Computed values

formula	space group	theory	magnetization M [Bohr magnetons per atom]
TaIrCoZn	F-43m	rMS-RPBEl	0.25